DFT results

Ba₃NdInS₆ (R3̄c, no. 167) / r2SCAN+rVV10 shifted to the HSE06 gap (remark: 4f levels left out) / direct optical absorption onset E_onset at 1 μm⁻¹ 3.51 eV / computed optical absorption onset relative to E_g 0.15 eV / direct optical absorption onset E_onset at 10 μm⁻¹ 3.69 eV / direct-transition absorption coefficient α(589 nm) 0.00 per μm / limiting efficiency of a 0.5-micrometre-thick solar cell based on the direct absorption spectrum 1.2 %
C₁₄H₁₆N₂O₂S₄ (P2₁/c, no. 14) / r2SCAN+rVV10 shifted to the HSE06 gap / direct optical absorption onset E_onset at 1 μm⁻¹ 2.80 eV / computed optical absorption onset relative to E_g 0.03 eV / direct optical absorption onset E_onset at 10 μm⁻¹ 2.80 eV / direct-transition absorption coefficient α(589 nm) 0.00 per μm / limiting efficiency of a 0.5-micrometre-thick solar cell based on the direct absorption spectrum 7.1 %
K2Cr2HAsO10 (P3221) / r2SCAN shifted to the HSE06 gap / direct optical absorption onset E_onset at 1 μm⁻¹ 4.41 eV / computed optical absorption onset relative to E_g 0.03 eV / direct optical absorption onset E_onset at 10 μm⁻¹ 4.59 eV / direct-transition absorption coefficient α(589 nm) 0.00 per μm / limiting efficiency of a 0.5-micrometre-thick solar cell based on the direct absorption spectrum 0.0 %
barite-type CaSO₄ / r2SCAN shifted to the HSE06 gap / direct optical absorption onset E_onset at 1 μm⁻¹ 8.33 eV / computed optical absorption onset relative to E_g 0.19 eV / direct optical absorption onset E_onset at 10 μm⁻¹ 8.73 eV / direct-transition absorption coefficient α(589 nm) 0.00 per μm / limiting efficiency of a 0.5-micrometre-thick solar cell based on the direct absorption spectrum 0.0 %
C₈H₇CoN₃O₂S₂ (P1̄, no. 2) / r2SCAN+rVV10 shifted to the HSE06 gap / direct optical absorption onset E_onset at 1 μm⁻¹ 3.62 eV / computed optical absorption onset relative to E_g 0.06 eV / direct optical absorption onset E_onset at 10 μm⁻¹ 4.91 eV / direct-transition absorption coefficient α(589 nm) 0.00 per μm / limiting efficiency of a 0.5-micrometre-thick solar cell based on the direct absorption spectrum 0.7 %
NaCa3RuO6 (R-3c) / r2SCAN shifted to the HSE06 gap / direct optical absorption onset E_onset at 1 μm⁻¹ 2.86 eV / computed optical absorption onset relative to E_g 0.03 eV / direct optical absorption onset E_onset at 10 μm⁻¹ 2.99 eV / direct-transition absorption coefficient α(589 nm) 0.00 per μm / limiting efficiency of a 0.5-micrometre-thick solar cell based on the direct absorption spectrum 5.7 %
K₂CaCu₂Br₆ (C2/m, no. 12) / r2SCAN+rVV10 shifted to the HSE06 gap / direct optical absorption onset E_onset at 1 μm⁻¹ 3.93 eV / computed optical absorption onset relative to E_g 0.27 eV / direct optical absorption onset E_onset at 10 μm⁻¹ 4.43 eV / direct-transition absorption coefficient α(589 nm) 0.00 per μm / limiting efficiency of a 0.5-micrometre-thick solar cell based on the direct absorption spectrum 0.1 %
TlSc(BO3)2 (R-3) / r2SCAN shifted to the HSE06 gap / direct optical absorption onset E_onset at 1 μm⁻¹ 4.55 eV / computed optical absorption onset relative to E_g 0.56 eV / direct optical absorption onset E_onset at 10 μm⁻¹ 4.78 eV / direct-transition absorption coefficient α(589 nm) 0.00 per μm / limiting efficiency of a 0.5-micrometre-thick solar cell based on the direct absorption spectrum 0.0 %
Ra₃CaU₂O₉ (P3̄m1, no. 164) / r2SCAN+U shifted to the HSE06 gap / direct optical absorption onset E_onset at 1 μm⁻¹ 5.23 eV / computed optical absorption onset relative to E_g 1.35 eV / direct optical absorption onset E_onset at 10 μm⁻¹ 5.48 eV / direct-transition absorption coefficient α(589 nm) 0.00 per μm / limiting efficiency of a 0.5-micrometre-thick solar cell based on the direct absorption spectrum 0.0 %
FrAgCu₂Cl₄ (I222, no. 23) / r2SCAN+rVV10 shifted to the HSE06 gap / direct optical absorption onset E_onset at 1 μm⁻¹ 4.38 eV / computed optical absorption onset relative to E_g 0.82 eV / direct optical absorption onset E_onset at 10 μm⁻¹ 4.87 eV / direct-transition absorption coefficient α(589 nm) 0.00 per μm / limiting efficiency of a 0.5-micrometre-thick solar cell based on the direct absorption spectrum 0.0 %
Cs₂Tl₂ZnF₆ (C2/m, no. 12) / r2SCAN shifted to the HSE06 gap / direct optical absorption onset E_onset at 1 μm⁻¹ 5.10 eV / computed optical absorption onset relative to E_g 0.36 eV / direct optical absorption onset E_onset at 10 μm⁻¹ 5.44 eV / direct-transition absorption coefficient α(589 nm) 0.00 per μm / limiting efficiency of a 0.5-micrometre-thick solar cell based on the direct absorption spectrum 0.0 %
ordered LiI₀.₇₅Br₀.₂₅ (Pmn2₁, no. 31) / r2SCAN+rVV10 shifted to the HSE06 gap / direct optical absorption onset E_onset at 1 μm⁻¹ 5.55 eV / computed optical absorption onset relative to E_g 0.02 eV / direct optical absorption onset E_onset at 10 μm⁻¹ 6.27 eV / direct-transition absorption coefficient α(589 nm) 0.00 per μm / limiting efficiency of a 0.5-micrometre-thick solar cell based on the direct absorption spectrum 0.0 %
C2H5NaO6P2Zn (P21/c) / r2SCAN+rVV10 shifted to the HSE06 gap / direct optical absorption onset E_onset at 1 μm⁻¹ 6.94 eV / computed optical absorption onset relative to E_g 0.36 eV / direct optical absorption onset E_onset at 10 μm⁻¹ 7.61 eV / direct-transition absorption coefficient α(589 nm) 0.00 per μm / limiting efficiency of a 0.5-micrometre-thick solar cell based on the direct absorption spectrum 0.0 %
Li4CoMnO6 (C2) / r2SCAN+U shifted to the HSE06 gap / direct optical absorption onset E_onset at 1 μm⁻¹ 3.01 eV / computed optical absorption onset relative to E_g 0.03 eV / direct optical absorption onset E_onset at 10 μm⁻¹ 3.48 eV / direct-transition absorption coefficient α(589 nm) 0.00 per μm / limiting efficiency of a 0.5-micrometre-thick solar cell based on the direct absorption spectrum 4.4 %
GdGaO3 (R-3c) / r2SCAN shifted to the HSE06 gap / direct optical absorption onset E_onset at 1 μm⁻¹ 5.85 eV / computed optical absorption onset relative to E_g 0.01 eV / direct optical absorption onset E_onset at 10 μm⁻¹ 5.96 eV / direct-transition absorption coefficient α(589 nm) 0.00 per μm / limiting efficiency of a 0.5-micrometre-thick solar cell based on the direct absorption spectrum 0.0 %
Ca₂NiWO₆ (P2₁/c, no. 14) / r2SCAN+U shifted to the HSE06 gap / direct optical absorption onset E_onset at 1 μm⁻¹ 4.47 eV / computed optical absorption onset relative to E_g 0.19 eV / direct optical absorption onset E_onset at 10 μm⁻¹ 4.61 eV / direct-transition absorption coefficient α(589 nm) 0.00 per μm / limiting efficiency of a 0.5-micrometre-thick solar cell based on the direct absorption spectrum 0.0 %